First-principles data

When CoCp(CO)2 adsorbed on hydroxylated monoclinic HfO2(-111), with 2.3 terminal OH, 2.3 bridging OH and 2.3 H2O per nm² (coverage 0.76 per nm², intact) is calculated with r2SCAN+rVV10, the d_min(O_ads-Hf_surf) is 2.54 Å, the largest Co-C bond length change upon adsorption is 0.041 Å, the maximum change in C–C bond length upon adsorption is 0.038 Å and the largest C-O bond length change upon adsorption is 0.013 Å.
When the elementary step Ir(cyclo[CCHCHCHCH])(CH₂CHCHCH₂)(ads) → Ir(CH₂CHCHCH₂)(ads) + cyclo[CCHCHCHCH](ads) on the Ir(211) surface is calculated with harmonic transition-state theory on RPBE//rev-vdW-DF2, the 200 °C forward rate constant, log10(k/s⁻¹) is 0.7, the 300 °C forward rate constant, log10(k/s⁻¹) is 3.0, the 400 °C forward rate constant, log10(k/s⁻¹) is 4.6 and the log10 kb (s⁻¹ per site, unit coverages) at 300 °C is 5.9.
When *HCHO → *CH₂ + *O on the Al/Ir-terminated IrAl(110) facet is calculated with rev-vdW-DF2 (remark: not checked against measurements), the reaction energy for separately adsorbed reactants and products is -0.36 eV.
We ran r2SCAN-D4/SMD//B3LYP-D4 with no outer waters on the complexation reaction [CrCl₃(H₂O)₃] + Cl⁻ ⇌ [CrCl₄(H₂O)₂]⁻ + H₂O in aqueous solution (remark: the same calculation in ωB97M-V/SMD missed its lab check; the method's mean absolute error on like measurements is 8.8 log units) and found that its base-10 logarithm of the binding constant K at 25 °C is 3.8.
When an isolated neutral F–Cl atom pair (lowest state found, E(AB) − E(A) − E(B)) is calculated with scalar-relativistic ωB97M-V (remark: not checked against measurements), the interaction potential at an internuclear distance of 1.4 Å is -1.587 eV and the interaction potential at an internuclear distance of 1.5 Å is -2.462 eV.
When an O atom (bonded to 1 In and 2 Ga at 1.85 to 2.05 Å) in amorphous InGaZnO_x (In/Ga/Zn molar ratio 2/2/1) (defect-free, melt-quenched sample 8) is calculated with LAK on r2SCAN geometries (remark: such values missed their lab check; a learned potential made the glass), the C_Q(¹⁷O) is 4.37 MHz.
We ran rev-vdW-DF2 on r2SCAN+rVV10 geometries on the reaction Al-O + NH3 → Al-NH2 + H-O of one molecule with one Al-O bond in amorphous HfAl2O5 (at one 1.8 Å bond picked for a low transition state, with the attacked Al bonded to 4 O, and the leaving O to 3 Al at angles of 120° and 131° to the bond) (remark: not checked against measurements; a learned potential made the glass; other bonds change too; the search is unsure in glasses with a metal; includes a lasting rearrangement of the glass) and found that its initial-state energy (molecule next to the bond) referenced to the free gas and the bare glass is 0.57 eV.
When a Ga atom (bonded to 4 O; 3.15 Å from the defect) at an O vacancy (charge +2; the missing O was bonded to 1 In and 2 Zn; nearest metals Zn at 2.2 Å, In at 2.4 Å, Zn at 3.0 Å, Ga at 3.1 Å and Ga at 3.2 Å) in low-density a-InGaZnO₄ model with ρ = 5.24 g·cm⁻³ is calculated with HSE06 on r2SCAN geometries (remark: such values missed their lab check; a learned potential made the glass), the C_Q(⁷¹Ga) is -18.5 MHz.